Simulation summary

compound & symmetry & system & functional & remark & result \\
\hline
gaseous ZnFCl & - & - & PBE0-D3(BJ) & - & μ 0.60 D; E$_{HOMO}$ -9.45 eV; theoretical HOMO/LUMO gap, ΔE$_H$-L 7.65 eV; zero point energy 8.5 kJ/mol; molar entropy under standard conditions of pressure, 298 K 269 J/(mol K); harmonic wavenumber of the most intense infrared absorption 716 cm-1 \\
beta-Si$_3$N$_4$ & P6$_3$/m, No. 176 & $\mathrm{N_{Si}}$ defect, spin-polarized, total moment 0 μB at charge state -3 and 1 μB at charge state -4, not the lowest-energy structure but a metastable one at charge state -3 & HISS & a lower electronic state was found; one charge is never the lowest (negative U); the same atoms are lower as another defect; an unsure charge correction; from an extrapolated curve; such values missed their lab check & energy released on relaxing charge state -4 from the equilibrium geometry of charge state -3 to its own 4.23 eV \\